Calculated properties

[HSE06] diamond cubic Si [Fd-3m], vacancy of Si next to interstitial O, charge +1, spin 1/2, about C2v symmetry, nucleus: Si with 4 Si at 2.36 Å, 5.74 Å from the atom with the most spin, mean of 4 alike: atomic spin population (Voronoi partitioning) = 0.011 electrons, atomic s spin population ρs (PAW sphere) = 0.001 electrons, spin-up minus spin-down p occupation in the atom's PAW sphere = 0.004 electrons